Computed values

- CrV2Ti(110) (P4/mmm, #123), 4.1 Å film: r²SCAN density of states within about 0.2 eV of the Fermi level 1.328 states/eV per atom
- Ta2Hf3S3Se7 (P3m1, #156), point defect Sb_Se (site 4 of 7), 1 in 21: TASK density of states within about 0.4 eV of the Fermi level 0.320 states/eV per atom
- ZnMg4Sr (Pmma, #51), point defect Cd_Mg (next to 6 Mg, 4 Sr and 2 Zn), 1 in 16: HSE06 density of states within about 0.4 eV of the Fermi level 0.414 states/eV per atom
- Ga2InAs2Sb(100) (Imm2, #44), 4.2 Å film: r²SCAN mean distance to the nearest neighbour 2.478 Å, distance between the film's outermost nuclei 2.999 Å, shortest distance between two atoms 2.397 Å
- Al3Cu4PtCo2 (P3m1, #156), point defect Ni_Cu (site 4 of 4), 1 in 12: r²SCAN+rVV10 (remark: doubtful: it includes the strain energy of another functional's geometry) substitution energy -0.14 eV
- InCuAgMg (F-43m, #216), point defect Ga_In, 1 in 8: sX-LDA density of states within about 0.4 eV of the Fermi level 0.204 states/eV per atom
- GaAu2Mn (Fm-3m, #225), point defect Ge_Ga, 1 in 8: r²SCAN (remark: doubtful) net spin moment of the cell 34 μB
- alpha-W2La2O9, point defect Hf_La (site 2 of 2), 1 in 4: r²SCAN (remark: doubtful: the result may have an error that comes from the set-up or the analysis) largest spin moment on one atom 0.186 μB
- TaMoS3Te (P2/m), sheet, 1 layer: MS0 density of states within about 0.2 eV of the Fermi level 0.506 states/eV per atom
- Pd8Pt3Mg2 (P-1, #2): HSE06 (remark: doubtful: it includes the strain energy of another functional's geometry) formation energy -0.40 eV per atom
- WRbCl6 (R-3m, #166), point defect Mn_W, 1 in 4: HISS net spin moment of the cell 5 μB, largest spin moment on one atom 3.391 μB
- AgCa5 (C2/m, #12): HSE06 (remark: doubtful: it includes the strain energy of another functional's geometry) formation energy -0.06 eV per atom